First-principles data

Calculations on YIn6 (P4/nbm) with GGA-PBEsol yield an incompressibility of 54 GPa.